compound & symmetry & case & functional & ionization potential [eV] \\
\hline
Li4OI2 & #139 & 2D slab, 1 layer & PBEsol+D3(BJ) & 6.02 \\